RPBE//r2SCAN+rVV10 predicts that the reaction O-H* + AlMeCl2 → O-AlCl2* + CH4 (first ligand exchange) on hydroxylated α-phase Al2O3(0001) at 15.3 bridging OH per nm² (1.37 nm² surface cell) (remark: r2SCAN+rVV10 missed its lab check on barriers) has an activation barrier (from the adsorbed state) of 0.83 eV, a transition-state energy (relative to the separated reactants) of -0.01 eV and a reverse barrier (from the adsorbed products) of 1.99 eV.
G0W0@ωB97X-D3(BJ)//ωB97X-D3(BJ) predicts that gaseous VO(NH2)2 (name: diamidooxovanadium) (remark: not checked against measurements) has a binding energy of occupied level 1 (counted from the highest, with levels of like energy grouped) of 8.5 eV, a binding energy of occupied level 2 (counted from the highest, with levels of like energy grouped) of 10.1 eV, a binding energy of occupied level 3 (counted from the highest, with levels of like energy grouped) of 10.4 eV, a binding energy of occupied level 4 (counted from the highest, with levels of like energy grouped) of 11.7 eV, a binding energy of occupied level 5 (counted from the highest, with levels of like energy grouped) of 12.2 eV and a binding energy of occupied level 6 (counted from the highest, with levels of like energy grouped) of 12.3 eV.
HSE06 ΔSCF on r2SCAN+rVV10 geometries gives a surface Ga atom (bonded to 4 O, and to O of the adsorbate; 1.9 Å below the adsorbate-free surface's top heavy atom) beside the adsorbed product of the step OH* + MeSO3H → O3SMe* + H2O on hydroxylated β-Ga2O3(010) surface with 5.8 terminal and 5.8 bridging OH groups per nm² (adsorbate coverage of 0.73 per nm²) (remark: its lab check passed, but had no case like this; the product may have lower forms) a core-level Ga 2p3/2 binding-energy shift (relative to the substrate's own line) of 0.52 eV.
PBE0-D3(BJ)/SMD//B3LYP-D4 gives the aqueous oxidation of the Si-Si bond of Si(OH)-Si at a corner of a ten-atom cage cut from silicon and capped with H, as on a (111) face (a cluster model of silicon) by H2SO5 (3 extra waters included explicitly, relative to the preassociated etchant at 1 M, multistep oxidation path) (remark: this method missed its lab check) a Gibbs energy of the reactant complex relative to the separated reactants (25 °C) of 9.6 kJ/mol, a Gibbs energy of the intermediate relative to the separated reactants (adduct, 25 °C) of 77.3 kJ/mol, a Gibbs energy of the second transition state relative to the separated reactants (Si-O forms, Si-Si breaks, O-O breaks and 2 H transfers, 25 °C) of 83.1 kJ/mol and a Gibbs energy of the product complex relative to the separated reactants (25 °C) of -471.6 kJ/mol.
r2SCAN on HSE06 geometries predicts that Li on Zn's site next to a vacancy of O in wurtzite ZnO [P63mc] (charge 0, spin 1/2, about Cs symmetry, nucleus: O with 4 Zn at 1.94 to 1.99 Å, 1.94 Å from the atom with the most spin, mean of 2 alike, the lower in isotropic coupling's size of 2 such) (remark: this charge is never the stable one) has a quadrupole coupling eQVzz/h of ¹⁷O of -0.90 MHz and a net spin on the atom (in its Voronoi cell) of 0.023 electrons.
PBEsol ΔSCF on HSE06 geometries predicts that an O atom (bonded to 1 Ga at 1.84 Å, 1 Zn at 1.98 Å and 1 In at 2.04 Å; 2.6 Å from the defect's centre; 6.4 Å into the amorphous InGaZnO4 from the other interface) at an O vacancy with added F (charge +1; 6.3 Å into the amorphous InGaZnO4 from the interface) in a stack of amorphous Al2O3/amorphous InGaZnO4 heterostructure (remark: atoms' shifts narrowly missed their lab check; one small model of the interface) has a core-level O 1s binding-energy shift (relative to the mean line inside the amorphous InGaZnO4 without the defect) of 0.43 eV, an initial-state part of the O 1s shift (relative to the mean line inside the amorphous InGaZnO4 without the defect) of 0.23 eV and a final-state (screening) part of the O 1s shift (relative to the mean line inside the amorphous InGaZnO4 without the defect) of 0.20 eV.
DFT-r2SCAN gives cubic PtAl2 [Fm-3m, No. 225] (fluorite, sheared on the (110) plane in the [1-10] direction, all other stresses relaxed to zero) a strain energy (at 1.4% shear strain) of 0.4 meV/atom, a strain energy (at 3.5% shear strain) of 2.3 meV/atom, a strain energy (at 7% shear strain) of 9.3 meV/atom and a strain energy (at 10.5% shear strain) of 21.1 meV/atom.
r2SCAN+rVV10 predicts that a surface Ta atom (bonded to 10 Ta, and to 2 C and Mo of the adsorbate; level with the adsorbate-free surface's top heavy atom; one of 2 alike) beside intact adsorbed Mo(CO)6 on adsorbate-free Ta(110) (adsorbate coverage of 0.81 per nm²) has a shortest bond length Ta-Ta of 2.79 Å, a longest bond length Ta-Ta of 3.55 Å, a bond length Ta-C (to the adsorbate) of 2.10 Å and a bond length Ta-Mo (to the adsorbate) of 2.76 Å.
optB86b-vdW on r2SCAN geometries predicts that Zr migration by the vacancy mechanism in V2N [P-31m] (on V's site, paired with a vacancy of V, rich limits set by the pure elements or spontaneous vacancies, ignoring other compounds) (remark: the same calculation in r2SCAN missed its lab check; diffusion in real samples may be far faster) has an activation energy of diffusion with equilibrium vacancies (V-rich) of 5.16 eV and an activation energy of diffusion with equilibrium vacancies (N-rich) of 3.52 eV.
PBEsol ΔSCF on HSE06 geometries gives a Si atom (bonded to 4 O at 1.60 to 1.64 Å; 3.4 Å from the defect's centre; 1.2 Å into the amorphous SiO2 from the interface) at an O vacancy (charge 0; 2.9 Å into the amorphous SiO2 from the interface) in a stack of a-SiO2/a-InGaZnO4 stack (model 2) (remark: atoms' shifts narrowly missed their lab check; one small model of the interface; includes a wider rearrangement of the stack; atoms move off their sites; the carrier is trapped on other atoms nearby; the frozen core made Si's shifts 12% too large in test molecules) a core-level Si 2p binding-energy shift (relative to the same atom without the defect) of -0.56 eV, an initial-state part of the Si 2p shift (relative to the same atom without the defect) of -0.49 eV and a final-state (screening) part of the Si 2p shift (relative to the same atom without the defect) of -0.07 eV.
r2SCAN+rVV10//rev-vdW-DF2 predicts that the SiH2Cl2* → SiH2Cl* + Cl* step on TaSi2(10-12) with Si termination and 9.2 Cl per nm² preadsorbed (1.53 nm² surface supercell) (remark: the same calculation in rev-vdW-DF2 missed its lab check on clean surfaces' barriers; the surface itself rearranges; the layer rearranges into a higher form than its reference, and a lower one may exist; an adsorbed state may be short-lived; the layer has a lower arrangement that the search missed; counts from the reactant's rearranged layer; the top may be too high, as its layer is in a higher form than the reactant's; may include a further rebuilding of the surface; the layer is metastable; only an estimate, as no saddle converged) has a reverse activation barrier from the separately adsorbed products of 1.52 eV.
HSE06 on r2SCAN geometries predicts that an In atom (bonded to 5 O; 3.31 Å from the defect) at an O vacancy (charge +2; the missing O was bonded to 2 In and 2 Zn; nearest metals Zn at 2.1 Å, In at 2.2 Å, In at 2.3 Å, Zn at 2.4 Å and Zn at 3.2 Å) in amorphous 5:1:6 indium-gallium-zinc oxide (remark: such values missed their lab check, which had only other elements; a learned potential made the glass) has a quadrupole coupling C_Q of ¹¹⁵In of -104 MHz.
DFT-r2SCAN predicts that Hf interstitial at the 90° Shockley partial dislocation in cubic Si [Fd-3m, No. 227] (Burgers vector 1/6⟨112⟩, line along ⟨110⟩, glide plane (111), core structure: glide set, with the single-period reconstruction, one defect per 15.4 Å of line) (remark: this method missed its lab check; the clean core has a lower form, which was corrected for) has a binding energy to the dislocation (positive if they attract, charge +1) of 1.22 eV, a binding energy to the dislocation (positive if they attract, charge +2) of 1.36 eV and a binding energy to the dislocation (positive if they attract, charge 0) of 1.49 eV.
DD-PBE0 on HSE06 geometries gives Mn on Ga's site next to interstitial N in wurtzite GaN [P63mc] (charge 0, spin 5/2, about C1 symmetry, nucleus: Ga with 4 N at 1.92 to 1.96 Å, 3.13 Å from the atom with the most spin) (remark: a state with opposed spins is lower; not HSE06's ground state; the isotropic part lacks core polarization) an isotropic ⁶⁹Ga hyperfine coupling a of 11.3 MHz and an axial ⁶⁹Ga hyperfine coupling b (A∥ = a + 2b) of 0.77 MHz.
r2SCAN-D4//ωB97X-D3(BJ) gives the gas-phase dissociative electron attachment e⁻ + Sc(NEtMe)2(OH) → Sc(NEtMe)(OH)⁻ (rearranged) + NEtMe (remark: not checked against measurements) a thermochemical threshold energy at 0 K of 3.01 eV.
PBEsol ΔSCF on r2SCAN+rVV10 geometries gives a C atom (in C4H9O2Sb; bonded to 2 H, O and C) of the adsorbed product of the step O-Sb(OEt)2* + H → O-Sb(OEt)(OCHMe)* + H2 (earlier: Sb(OEt)3 binds at O-H and loses OEt as EtOH) on α-cristobalite SiO2(101) surface with 4.9 single silanol groups per nm² (adsorbate coverage of 0.61 per nm²) (remark: not checked against measurements; the product may have lower forms; less sure, as electrons probably drifted into a level that the hole pulls down) a core-level C 1s binding-energy shift (relative to C bonded to 2 H, O and C in gaseous Sb(OEt)3) of 0.28 eV.